DFT results

When orthorhombic SnCu2Ca2 (space group #65) is calculated with PET-OMat-S (machine-learned potential) (remark: doubtful: it relaxed to a cell whose proportions differ from the given one's by over 8%), the G_H is 31.50 GPa, the Hill-averaged Young's modulus is 77.13 GPa, the ν_H is 0.224, the polycrystalline P-wave velocity is 4.257 km s⁻¹, the transverse wave speed c_T in a polycrystalline solid is 2.538 km s⁻¹ and the Debye temperature Θ_D from the average sound velocity is 297.9 K. When InGa4P3As2 (space group Imm2) is calculated with PET-OMAD-S (machine-learned potential), the G_H is 36.51 GPa, the Hill-averaged Young's modulus is 93.06 GPa, the ν_H is 0.274, the empirical-model Hv is 5.514 GPa, the polycrystalline P-wave velocity is 4.959 km s⁻¹ and the transverse wave speed c_T in a polycrystalline solid is 2.765 km s⁻¹.